Computed values

LuPdIn (P-62m), biaxial ε∥ = -2%, (0001) plane; r²SCAN; density of states within about 0.2 eV of the Fermi level: 0.597 states/eV per atom; mean in-plane stress, positive in tension: -2.823 GPa
B11 TiAg (P4/nmm), biaxial ε∥ = +0.8%, (110) plane; r²SCAN; density of states within about 0.2 eV of the Fermi level: 0.411 states/eV per atom; mean Fermi velocity: 4.223 10⁵ m/s; energy relative to the unstrained cell: 0.655 meV/atom; mean in-plane stress, positive in tension: 0.803 GPa
iron(III) chloride (P63/mcm); LDA; density of states within about 0.2 eV of the Fermi level: 0.720 states/eV per atom; spin polarisation near the Fermi level: -99.16 %; largest spin moment on one atom: 0.939 μB [observed: FeCl3 (R-3): ordered moment = 4.3 μB (for Fe, 4.2 K)]
Sr2RuSnO6 (P4/mmm); PBEsol; density of states within about 0.2 eV of the Fermi level: 0.385 states/eV per atom; spin polarisation near the Fermi level: 14.64 %